formula, space group, system, method, result
RhNiB, #12, "(10-1) facet, no spin", DFT (r2SCAN), surface energy 2.17 J/m2
SrTe2, I4/mcm, -, HSE06 with spin-orbit coupling, inversion energy by HSE06 (negative if inverted) 1.99 eV; band gap by HSE06 with spin-orbit coupling 0.75 eV; topological band gap by HSE06 0.00 eV